{"formula": "monoclinic Fe₈Co₂Ga (101)", "sg": "C2/m", "xc": "r2SCAN meta-GGA", "surface formation energy [J m-2]": 2.42}